compound; space group; system; functional; remark; log10 of the vacancies per host atom needed to trap half of the B (100 °C); log10 of the vacancies per host atom needed to trap half of the B (400 °C); log10 of the vacancies per host atom needed to trap half of the B (800 °C)
cubic Mo3Al; Pm-3n, #223; boron trapped by the molybdenum vacancy; DFT (r2SCAN); not checked against measurements; -45.5; -25.7; -16.6
cubic Au; Fm-3m, #225; one boron atom captured by a single vacancy; RPBE on rescaled r2SCAN geometries; not checked against measurements; -2.4; -1.6; -1.3
cubic ZrC; Fm-3m, #225; boron trapped by the carbon vacancy; PBEsol on rescaled r2SCAN geometries; not checked against measurements; -30.7; -16.8; -10.4
AuAl2; Fm-3m; B trapped at a vacancy of Au; DFT (r2SCAN); "not checked against measurements; the lowest interstitial has a host atom off its site, which may take a high barrier to reach"; -51.9; -28.6; -17.8